Formula & Space group & Case & Functional & Remark & Result \\
\hline
SnZn2GeP4 & I-4, no. 82 & at 600 K & DFT (r2SCAN) & - & lattice thermal conductivity (a) 14 W/(m K); lattice thermal conductivity (b) 14 W/(m K); lattice thermal conductivity (c) 14 W/(m K) \\
MoWS4 & Cmm2, no. 35 & - & r2SCAN+rVV10 and r2SCAN & - & strongest infrared line 380 cm-1; strongest infrared line's intensity 20.8 km/mol; total infrared intensity 57.4 km/mol; highest polar longitudinal frequency 459 cm-1 \\
Ca6HfS8 & Fm-3m & holes & r2SCAN + spin-orbit coupling & - & highest power factor over relaxation time (300 K) 9.2 ×10¹⁰ W/(m K² s); highest power factor over relaxation time (600 K) 26 ×10¹⁰ W/(m K² s); highest power factor over relaxation time (900 K) 36 ×10¹⁰ W/(m K² s) \\
CuLuO2 & R-3m, no. 166 & at 600 K & DFT (r2SCAN) & - & lattice thermal conductivity 8.3 W/(m K); isotopically pure lattice thermal conductivity 8.3 W/(m K); lattice thermal conductivity in 100 nm grains 5.1 W/(m K); lattice thermal diffusivity 3.1 mm²/s; isochoric heat capacity 2.70 MJ/(m³ K); heat capacity weighted anharmonic linewidth percent of frequency 3.7 \\
β-MoB2 & R-3m, no. 166 & Mo 3d, reference: molybdenum, in space group 229 & DFT (r2SCAN) & - & binding energy from the Fermi level 228.03 eV; binding energy shift 0.13 eV; initial state part of the shift 0.19 eV; screening part of the shift -0.06 eV \\
AlInMnS4 & I-4, no. 82 & at 300 K & DFT (r2SCAN) & - & lattice thermal conductivity (a) 7.4 W/(m K); lattice thermal conductivity (b) 7.4 W/(m K); lattice thermal conductivity (c) 8.5 W/(m K) \\
TiBa2O4 & P2_1/c, no. 14 & - & DFT (r2SCAN) & - & isochoric specific heat at 298 K 0.371 J/(g K) \\
Ba2NBr & R-3m, no. 166 & mobile electrons & r2SCAN + spin-orbit coupling & The undoped crystal's own electrons and holes change the coefficient by 10 μV/K or more up to 10¹⁸ per cm³ at 900 K, and the second set's often at heavier doping and lower temperature too. Those values hang on the gap, and on giving electrons and holes the same relaxation time. r2SCAN usually makes a gap too narrow. HSE06 gives these bands a gap of 1.90 eV & Seebeck coefficient at 600 K (doping 1e+18 per cm³) -623 μV/K; Seebeck coefficient at 600 K (doping 1e+19 per cm³) -425 μV/K; Seebeck coefficient at 600 K (doping 1e+20 per cm³) -233 μV/K; Seebeck coefficient at 600 K (doping 1e+21 per cm³) -80 μV/K \\